Calculated properties

Calculations on Nb4AlGeC2 in P-6m2 with HSE06 yield a DOS near EF (about ±0.2 eV) of 0.264 states/eV per atom.
With PBEsol, we obtain for La4Y4Sc in I4/mmm a DOS near EF (about ±0.2 eV) of 1.745 states/eV per atom.
Calculations on the (001) surface of Ti2Ga in Cmcm (11.3 Å film) with r²SCAN+SOC yield a DOS near EF (about ±0.2 eV) of 1.225 states/eV per atom.
Calculations on the (1 0 0) surface plane of intermetallic IrCu8 in No. 139 (thickness t = 7.6 Å) with PBEsol yield a DOS near EF (about ±0.2 eV) of 0.483 states/eV per atom.
With mBEEF, we obtain for a slab model of the (110) surface of intermetallic Ta3In (about 7 Å thick, with magnesium in place of the outermost indium) a DOS near EF (about ±0.2 eV) of 1.058 states/eV per atom.
Calculations on a slab model of the (101) surface of Sr6Sb3O2 (thickness t ≈ 15 Å (ordered-cell indices)) with PBEsol yield a DOS near EF (about ±0.2 eV) of 0.596 states/eV per atom.
With HSEsol, we obtain for a slab model of the (10-10) surface of intermetallic Ti2Rh3Cu (~7 Å slab cut parallel to the {211} planes of the cubic parent structure) a DOS near EF (about ±0.2 eV) of 0.559 states/eV per atom.
Calculations on the (0 1 0) surface plane of zirconium titanium tantalum nitride (Zr3Ti2TaN6) in No. 12 (thickness t = 14.0 Å) with r²SCAN yield a DOS near EF (about ±0.2 eV) of 0.419 states/eV per atom.
With r²SCAN+SOC, we obtain for intermetallic Sc3RuRh2Ga3 in No. 189 a DOS near EF (about ±0.2 eV) of 0.710 states/eV per atom.
Calculations on SrAg2GaGe in I4mm with PBEsol+D3(BJ) yield a DOS near EF (about ±0.2 eV) of 0.405 states/eV per atom.
Calculations on the (1 1 0) surface plane of intermetallic CaZr4Zn5 in No. 123 (thickness t = 4.7 Å) with r²SCAN yield a DOS near EF (about ±0.2 eV) of 0.983 states/eV per atom.
Calculations on the (10-10) surface plane of intermetallic Pd3Au3Ga2 in No. 189 (thickness t = 12.2 Å) with PBEsol yield a DOS near EF (about ±0.2 eV) of 0.416 states/eV per atom.